formula & space group & system & method & remark & result \\
\hline
Pt2Ni6Ge3Si5 & Pm & neutral Si vacancy (site 4 of 5), 32-atom cell & r²SCAN+rVV10 & - & average DOS within approximately ±0.4 eV of the Fermi level 0.297 states/eV per atom \\
Pb$_2$KRbI$_6$ & R3, rhombohedral & neutral interstitial hydrogen, 30 atoms/cell & r²SCAN+rVV10 & - & computed largest energy gap near the Fermi level 2.173 eV; computed gap between the highest occupied and lowest unoccupied levels 0.000 eV \\
half-Heusler PtDySb(110) surface & - & 4.6 Å slab & GGA-PBEsol & - & WF 3.5 eV \\
IrTiSr & P4/nmm, tetragonal & zirconium-for-titanium substitution, site fraction 1/8 & r²SCAN & - & energy of substitution 0.1 eV \\
Hf$_3$Sc$_2$YN$_6$ & C2/m, monoclinic & neutral hafnium antisite on the scandium site, relative to the pure elements, supercell of 36 atoms & HSE & doubtful: it includes the strain energy of another functional's geometry & formation enthalpy 0.8 eV \\
Hf$_5$C$_4$N(001) surface & I4/m, tetragonal & 9.2 Å slab & r²SCAN+SOC & doubtful: it includes the strain energy of another functional's geometry & surface energy per unit area 1.8 J m-2 \\
Mg3ZrCu8 & P3m1 & Co substituting for Cu (site 1 of 4), 1 in 24 & GGA-PBEsol & - & average DOS within approximately ±0.4 eV of the Fermi level 0.506 states/eV per atom; spin polarization P close to the Fermi level -10.46 %; net spin magnetisation per cell 1.341 μ_B; maximum site-projected spin moment 1.099 μ_B \\
Nb3WCr8 & P3m1 & Zr substituting for Nb (next to 12 Cr, 3 Nb and 1 W), 1 in 9 & r²SCAN & - & lattice parameter a 4.866 Å; lattice constant c 7.995 Å; average bond length at the dopant site (16 nearest neighbors) 2.914 Å; change in average atomic volume 0.681 % \\
Pd$_6$Pt$_2$V & Fmmm, orthorhombic & - & r²SCAN+SOC & - & computed band gap E$_g$ 0.0 eV \\
V$_2$SrO$_6$(010) surface & C2/m, monoclinic & 7.3 Å slab & HSE & - & E$_{vac}$ − E$_{CBM}$ 3.2 eV \\
beryllium mercury zinc telluride (BeHgZn2Te4) & I-4, #82 & point defect Cd_Zn (site 2 of 2), 1 of 10 replaced & HSE & - & computed largest energy gap near the Fermi level 1.949 eV; computed gap between the highest occupied and lowest unoccupied levels 1.949 eV \\
Mg$_2$SeI$_2$ & - & tellurium-for-selenium substitution in a sheet, site fraction 1/7 & HSE & - & energy of substitution 0.9 eV \\
PdTiSi(001) surface & Pnma, orthorhombic & 14.7 Å slab & HSE & - & computed band gap E$_g$ 0.0 eV \\
Nb$_2$Ba$_4$O$_9$ & P6$_3$/m, hexagonal & tin-for-niobium substitution, site fraction 1/4 & N12-SX & - & computed largest energy gap near the Fermi level 4.795 eV; computed gap between the highest occupied and lowest unoccupied levels 0.379 eV; net spin magnetisation per cell 1 μ_B; maximum site-projected spin moment 0.196 μ_B \\
Pt$_2$CoFeO$_6$ & Cmmm, orthorhombic & - & r²SCAN-L & - & magnetic moment per atom 0.5 μB per atom \\
Nb2Co2GaSb & I-42d & - & GGA-PBEsol & - & volume 16 Å^3/atom \\
Ir$_3$Y(100) surface & C2/m, monoclinic & 4.3 Å slab & GGA-PBEsol & - & average DOS within approximately ±0.2 eV of the Fermi level 1.113 states/eV per atom \\
NiCo$_4$Ru & Amm2, orthorhombic & - & HSE & doubtful: it includes the strain energy of another functional's geometry & heat of formation 0.1 eV per atom \\
15R-ZnS & - & antimony-for-sulfur substitution (site 4 of 5), Sb doping level: 20% & PBE0 & - & computed gap between the highest occupied and lowest unoccupied levels 0.000 eV \\
WCo2Ni & I-4m2 & - & PBEsol+DMFT & - & computed band gap E$_g$ 0.0 eV \\
Pt$_4$CaGe$_2$ & P4$_2$/mnm, tetragonal & - & r²SCAN & - & lattice parameter a 7.843 Å; lattice constant c 3.927 Å; mass per unit volume 13.28 g/cm^3; average nearest-neighbour interatomic distance 2.578 Å; shortest interatomic distance d$_{min}$ 2.502 Å \\
SrHfV2O8 & P-3m1 & neutral O vacancy (1-fold site), 36-atom cell, from the pure elements & MS-B86bl & doubtful: it includes the strain energy of another functional's geometry & formation enthalpy 4.3 eV \\
BaBePH & P3m1 & (11-20) surface, 9.9 Å film & HISS & - & computed min. direct gap 2.554 eV \\
1T-HfTe2 & P-3m1 & Sr substituting for Hf, 1 in 9 & vdW-DF-C09 & doubtful: it includes the strain energy of another functional's geometry & energy of substitution 0.1 eV \\
Ga$_2$ZnY$_3$(10$\bar{1}$0) surface & P$\bar{3}$m1, trigonal & 4.3 Å slab & PET-MAD-S 1.6 (machine-learned potential) & - & surface energy per unit area 1.2 J m-2 \\
Ni$_3$Rh$_2$ & - & (0001) surface slab, approximately 10 Å thick, {111} in cubic notation, with cobalt replacing the outermost nickel & GGA-PBEsol & - & average nearest-neighbour interatomic distance 2.532 Å; thickness between the outermost atoms 8.299 Å; nearest-neighbour distance from a substitution site to the rest of the slab 2.519 Å \\
ZrSc$_4$N$_5$ & Immm, orthorhombic & - & HSE & - & average DOS within approximately ±0.2 eV of the Fermi level 0.122 states/eV per atom \\
YScIn2N4 & P2/m & Pb substituting for Sc, 1 in 4 & GGA-PBEsol & doubtful & net spin magnetisation per cell 0.081 μ_B; maximum site-projected spin moment 0.014 μ_B \\
Bi2O2Se & I4/mmm & Ru substituting for Bi, 1 in 18 & r²SCAN & doubtful: the run may have ended in a false, metastable or unconverged electronic or spin state & net spin magnetisation per cell 1 μ_B; maximum site-projected spin moment 0.989 μ_B \\
GaZn$_2$Ag$_8$ & C2/m, monoclinic & - & PET-OMat-S (machine-learned potential) & - & arithmetic mean of the Voigt and Reuss shear moduli 20.31 GPa; modulus of elasticity (Hill average) 56.38 GPa; polycrystalline Poisson's ratio ν (Hill average) 0.388; aggregate compressional wave velocity V$_P$ 3.441 km s⁻¹; polycrystalline transverse sound velocity 1.474 km s⁻¹; Θ$_D$ (elastic) 192.2 K \\
TiZrSe$_2$Te$_2$ & P3m1, trigonal & neutral zirconium vacancy, 24 atoms/cell & rev-vdW-DF2 & - & average DOS within approximately ±0.4 eV of the Fermi level 0.486 states/eV per atom \\
TaCo4Al3 & I4/mmm & (100) surface, 8.2 Å film & HSE12 & - & average DOS within approximately ±0.2 eV of the Fermi level 0.264 states/eV per atom; spin polarization P close to the Fermi level 9.46 %; maximum site-projected spin moment 1.669 μ_B \\